| compound | space group | system | theory | remark | calculated energy gap [eV] | observed |
|---|---|---|---|---|---|---|
| Mg3HfZr5N3 | Cm, monoclinic | - | r²SCAN | - | 0.00 | - |
| MoWC2 | P-1 | - | GGA-PBEsol | - | 0.00 | MoWC2 (hexagonal, P-6m2): band gap 0 eV (a metal, no gap) |
| Cu3AgCl4 | I-42m, tetragonal | under biaxial strain of +0.8% in the (001) plane | HSEsol | - | 2.09 | - |
| LiVCoAl | F-43m, cubic | +2.4% (001) biaxial strain, out-of-plane dimension fixed | TASK | - | 0.47 | - |
| InSbTe2Se | P21/m, monoclinic | - | sX-LDA | doubtful: the gap is so narrow that the bands may be crossed or inverted | 0.13 | - |
| W2NbCN2 | Imm2, orthorhombic | cell parameters taken from Ta2NbCN2 | r2SCAN+SOC | - | 0.00 | - |
| TaW3Nb2 | Cmm2, orthorhombic | cell parameters taken from TaW3Mo2 | HISS | - | 0.00 | - |
| HfZrAu4Cu2Zn4 | C2/m | - | HSEsol | - | 0.00 | - |
| HfTaAl | Ima2, orthorhombic | - | rev-vdW-DF2 | - | 0.00 | - |
| L12 TaIr3 | Pm-3m, cubic | at a pressure of 6 GPa | rSCAN | - | 0.00 | - |
| ZrNb2Si2C5 | R3m, rhombohedral | - | HISS | - | 0.00 | - |
| ZnSnAs2 | R3m, rhombohedral | - | vdW-DF-C09 | - | 0.00 | ZnSnAs2 (I-42d): band gap 0.7 eV |
| KAgB2O4 | Cm, monoclinic | - | LDA | - | 2.89 | - |
| TiSnSe4 | P2221, orthorhombic | cell parameters taken from TiSnS4 | LDA | - | 0.71 | - |
| MgHg3S3Te | Pmn21 | - | DD-PBE0 | - | 1.05 | - |
| HfVSi2C4 | P3m1, trigonal | - | PBEsol+DMFT | - | 0.00 | - |
| Hf2Ta2CN3 | P4mm | on the lattice of Hf2Zr2CN3 | HSE06 | - | 0.00 | - |
| In4SSe | C2/m, monoclinic | - | HSE06 | - | 0.00 | - |
| CrRu2In | R-3m, rhombohedral | - | HSE06 | not the ground state | 0.00 | - |
| double perovskite Ba2LuTaO6 | - | - | GGA-PBEsol | - | 3.38 | - |
| RbLi2OCl | P4/mmm | - | LDA (VWN) | - | 2.05 | - |
| Sn2SiGe2 | R3m, rhombohedral | - | HSE06 | - | 0.00 | - |
| Sr2MnSnO6 | I4/m, tetragonal | under biaxial strain of -2.4% in the (001) plane | DD-r2SCANH | - | 2.71 | - |
| Cs2Li4Br5Cl | I-42m, tetragonal | at a pressure of 1.5 GPa | r2SCAN0 | - | 7.20 | - |
| CsRbThSrS4 | P2/m, monoclinic | - | HSE06 | - | 3.20 | - |
| In5N2PAs2 | Cm | - | HISS+SOC | - | 0.30 | - |
| BaCdOS | P63mc, hexagonal | - | mTASK | - | 3.59 | - |
| La3Cd | Pm-3m, cubic | - | WC | - | 0.00 | - |
| InAl2BN4 | P-42m, tetragonal | +2.4% [001] uniaxial strain | DD-PBE0 | - | 3.44 | - |
| LaRu2Ga3 | P6/mmm | - | OFR2 | - | 0.00 | - |
| HfNb2WP4 | Pmm2 | - | HSE06 | - | 0.00 | - |
| ZrSi2 | Cmcm | +3% uniaxial strain along [100], other dimensions held | LDA | - | 0.00 | unstrained ZrSi2 (Cmcm): band gap 0 eV (metallic, no gap) |